Computed values

formula	space group	functional	remark	alloy formation enthalpy from the P2/m parent compounds Sn₃GeSe₈ and Pb₃GeSe₈ [meV atom⁻¹]
Sn₂PbGeSe₈	P2/m	DFT (LDA)	doubtful: it includes the strain energy of another functional's geometry	27.31